1. monoclinic V4CoNi3Cu4 (space group Pm, #6): r2SCAN total magnetic moment per atom 0.0 μB per atom
2. Y12AuTa3O28 (space group P2): r2SCANh total magnetic moment per atom 0.0 μB per atom
3. tetragonal TiGeSe (space group P4/nmm, #129): r2SCAN total magnetic moment per atom 0.0 μB per atom
4. tetragonal Rh4ZnGa2Bi (space group I4/mmm, #139): r2SCAN total magnetic moment per atom 0.0 μB per atom
5. MnFeO2 (space group C2/m): r2SCAN+U total magnetic moment per atom 0.0 μB per atom
6. 4Hb-tantalum disulfide (space group P63/mmc, #194): r2SCAN+rVV10 (remark: the magnetic order is undecided) total magnetic moment per atom 0.0 μB per atom
7. hexagonal Hf2In2N (space group P-6m2, #187): r2SCAN total magnetic moment per atom 0.0 μB per atom
8. tetragonal tritin tetroxide (space group P42/mbc, #135): HSE06 total magnetic moment per atom 0.0 μB per atom